Simulation summary

aqueous cleavage of the Si-H bond of Si(OH)-H on an edge of a ten-atom cage cut from silicon and capped with H, as on a (100) face (a cluster model of silicon) by F⁻, 3 additional explicit H₂O, etchant at 1 mol L⁻¹, associative reaction path
functional: PBE0-D3(BJ)/SMD//B3LYP-D4
remark: this method missed its lab check; no saddle was found, so a constrained structure stands in for it
Gibbs free energy of the first transition state (Si-F bond formation) relative to the separated reactants at 25 °C: 55.9 kJ mol⁻¹

the aqueous cleavage of the Si-P bond of SiH2(OH)-PH2 (a cluster model of phosphorus-doped silicon) by HF2⁻, 3 further explicit waters, etchant at 1 mol/L, associative path
functional: r²SCAN-D4/SMD//B3LYP-D4
remark: this method missed its lab check; no saddle was found, so a constrained structure stands in for it
Gibbs free energy of the first transition state (Si-F bond formation) relative to the separated reactants at 25 °C: 43.3 kJ mol⁻¹

the aqueous cleavage of the Ge-Ge bond of GeH2(GeH3)-GeH3 (a cluster model of germanium) by water (helped by F⁻), 3 further explicit waters, etchant at 1 mol/L, direct path with no adduct
functional: r²SCAN-D4/SMD//B3LYP-D4
remark: this method missed its lab check; no saddle was found, so a constrained structure stands in for it
G_TS1 − ΣG(isolated reactants) at 25 °C (forming Ge–O and breaking Ge–Ge with H transfer): 146.6 kJ mol⁻¹

Ge-Ge bond-breaking attack of OH⁻(aq) on the GeH2(GeH3)-GeH3 cluster model of germanium, 3 additional explicit water molecules, 1 M etchant, direct pathway without adduct formation
functional: LC-ωPBE-D3(BJ)/SMD//B3LYP-D4
remark: this method missed its lab check; the vibrations don't confirm a saddle
G_TS1 − ΣG(isolated reactants) at 25 °C (forming Ge–O and breaking Ge–Ge with H transfer): 104.8 kJ mol⁻¹